Formula, Symmetry, Theory, Density [g/cm³], Energy above competing phases [meV/atom], Cohesive energy [eV/atom], States at Fermi level [per eV per atom]
FeRh6B3, Cm, r²SCAN, 10.27, 40, 5.88, 0.68